compound & symmetry & system & method & remark & result \\
\hline
orthorhombic-I zirconium(IV) oxide & - & (112)-oriented surface, O-terminated, with 2 O beneath, from the bulk band edges & r2SCAN meta-GGA & - & valence band maximum below the vacuum level 7.08 eV \\
antimonselite (diantimony triselenide) & - & F_Se, Wyckoff site 4c, atomic coordinates 0.37, 0.25, 0.55 & r2SCAN+rVV10 with HSE06 band edges & further charges may be stable & trap level Et − Ev (1+/1-) 1.01 eV; trap depth Ec − Et (1+/1-) 0.40 eV \\
BaGa2Ge2O8 & P21/c & Mg on Ga's site, site 4e at 0.43 0.08 0.73 & r2SCAN with HSE06 band edges & further charges may be stable & zero-phonon line for electron capture in charge state 0 3.26 eV; dFC (electron capture, initial charge state 0) 1.29 eV; average phonon energy for electron capture in charge state 0 58 meV; lower limit of the Huang-Rhys parameter for electron capture at q = 0 22.3; classical ΔEb for nonradiative electron capture at charge 0 0.75 eV; vertical emission energy for radiative electron capture by the 0 state 1.97 eV \\
Ba3ZnTa2O9 & P-3m1 & (0001) surface, ending in half a plane of Zn over Ba, from the bulk band edges & HSE06 hybrid DFT & - & valence band maximum below the vacuum level 5.28 eV \\
MgTe & F-43m & Fe on Mg's site & r2SCAN+rVV10 with HSE06 band edges & - & zero-phonon line for electron capture in charge state +1 2.46 eV; dFC (electron capture, initial charge state +1) 0.27 eV; average phonon energy for electron capture in charge state +1 28 meV; lower limit of the Huang-Rhys parameter for electron capture at q = +1 9.6; classical ΔEb for nonradiative electron capture at charge +1 4.44 eV; vertical emission energy for radiative electron capture by the +1 state 2.19 eV \\
BeZnSi2N4 & I-4 & (110)-oriented surface, ZnSiN2-terminated, with N beneath, from the bulk band edges & HSE06 hybrid DFT & - & EA 1.94 eV \\
zinc-blende ZnTe & - & Mo_i & HSE06 hybrid DFT & - & emission FWHM at 300 K for hole capture in charge state 0 0.26 eV \\
CdCu2SiSeS3 & Cm & F_Se, growth conditions most conducive to defect formation & r2SCAN with HSE06 band edges & - & charge-state +1 formation energy (EF at the VB maximum) 0.26 eV; charge-state -1 formation energy (EF at the VB maximum) 4.01 eV; charge-state -2 formation energy (EF at the VB maximum) 6.43 eV \\
Rb3PdH5 & P4/mbm & interstitial Pd & HSE06 hybrid DFT & - & trap level Et − Ev (2+/1+) 0.67 eV; trap depth Ec − Et (2+/1+) 3.13 eV; trap level Et − Ev (1+/0) 0.97 eV; trap depth Ec − Et (1+/0) 2.83 eV \\
Ga4YLi & P-6m2 & (0001)-oriented surface, Ga-terminated, with Ga and Y beneath & r2SCAN meta-GGA & - & electron work function 4.31 eV \\
Cd4Te3Se & P-43m & F on Se's site & r2SCAN+rVV10 with HSE06 band edges & - & trap level Et − Ev (1+/1-) 1.24 eV; trap depth Ec − Et (1+/1-) 0.20 eV \\
AlGa4Sb5 & R3m & Al_Ga, 3a site at x = 0, y = 0, z = 0.2, growth conditions giving the lowest defect formation energy & r2SCAN+rVV10 with HSE06 band edges & - & charge-state 0 formation energy (EF at the VB maximum) 0.03 eV \\